{"compound": "rhombohedral TaSiC2", "space_group": "R3m", "system": "boron incorporated on the silicon sublattice (B_Si), on 1 of 7 sublattice sites", "method": "GGA-PBE", "remark": "doubtful", "substitution energy E_sub [eV]": 1.73}